Simulation summary

r2SCAN meta-GGA predicts that a slab cut parallel to the (110) plane of GaFeV (t ≈ 10 Å, outermost Ga atoms replaced with In) (remark: doubtful) has a vacuum work function of 4.15 eV.
DFT (PBEsol) predicts that a slab cut parallel to the (110) plane of AlGaPtSc (thickness t ≈ 12 Å (ordered-cell indices), Lu substitution at the outermost Sc sites) has a vacuum work function of 3.24 eV.
SOGGA predicts that a (010)-oriented surface of IrPTe (space group Pmn21) (19.6 Å thin film) has a vacuum work function of 4.72 eV.
DFT (PBEsol) gives the v_I⁰ defect (site 1 of 3) in a sheet of mercury diiodide (HgI2) (24-site supercell) (remark: doubtful) a vacuum work function of 4.30 eV.
HSE06+D3(BJ) gives a two-dimensional structure of TiTe5 (space group Cmcm) (2L) (remark: doubtful) a vacuum work function of 4.33 eV.
vdW-DF-cx gives a (100)-oriented surface of RuSrGe3 (space group I4mm) (13.3 Å thin film) a vacuum work function of 3.55 eV.
DFT-LDA predicts that a (110)-oriented surface of Pd3FeTi4 (space group P4/mmm) (8.0 Å thin film) has a vacuum work function of 3.91 eV.
DFT (PBEsol) gives a (100)-oriented surface of Co2La2Mg3 (space group C2/m) (14.9 Å thin film) a vacuum work function of 2.90 eV.
DFT-LDA predicts that a slab cut parallel to the (010) plane of TaZrC2 (~9 Å thick) has a vacuum work function of 3.86 eV.
vdW-DF-cx predicts that a (10-10)-oriented surface of Ga2IrBa (space group P63/mmc) (11.1 Å thin film) has a vacuum work function of 2.75 eV.
DFT (PBEsol) predicts that a (100)-oriented surface of CuMgCa (space group Pbcm) (11.4 Å thin film) has a vacuum work function of 2.82 eV.
DFT-LDA predicts that the Zn_Sb defect in a sheet of SbBO3 (1 of 6 replaced) (remark: doubtful) has a vacuum work function of 6.40 eV.
HSE06 hybrid DFT gives a slab cut parallel to the (110) plane of Ag8Au (~12 Å slab cut parallel to {100} of the cubic parent structure, with Cd occupying the outermost Ag sites) (remark: doubtful) a vacuum work function of 4.07 eV.
DFT-LDA predicts that a (110)-oriented surface of ZnAuPdMg (space group F-43m) (8.8 Å thin film) has a vacuum work function of 4.62 eV.
r2SCAN meta-GGA predicts that a (100)-oriented surface of CaSr6Ba2 (space group C2/m) (12.5 Å thin film) has a vacuum work function of 2.46 eV.
HSE06 hybrid DFT gives V substituting for Mo (site 2 of 2) in a sheet of Nb2WMo2S10 (1 in 4) a vacuum work function of 6.15 eV.
optB88-vdW gives a (010)-oriented surface of SnIn2PdPt2Y3 (space group Amm2) (19.9 Å thin film) a vacuum work function of 3.26 eV.
r2SCAN meta-GGA gives the (001) surface of SnTe3 (space group P4/nmm) (12.9 Å film) a vacuum work function of 5.12 eV.
DFT (PBEsol) gives a (100)-oriented surface of dimanganese boride (Mn2B) (space group I4/mcm) (5.0 Å thin film) a vacuum work function of 3.75 eV.
r2SCAN meta-GGA predicts that the (001) surface of Ba3In2Ge4 (space group C2/m) (17.4 Å film) has a vacuum work function of 3.53 eV.
HSE06 hybrid DFT gives a (001)-oriented surface of Cu3YP2 (space group C2/m) (12.7 Å thin film) a vacuum work function of 2.58 eV.
r2SCAN meta-GGA predicts that a (010)-oriented surface of Rh3V2 (space group Immm) (7.1 Å thin film) has a vacuum work function of 4.58 eV.
r2SCAN meta-GGA predicts that a (110)-oriented surface of AlRh2Mg (space group P4/mmm) (8.5 Å thin film) has a vacuum work function of 4.45 eV.
AM05 gives a (110)-oriented surface of Zn3Au4Ni (space group P4/mmm) (8.8 Å thin film) a vacuum work function of 4.85 eV.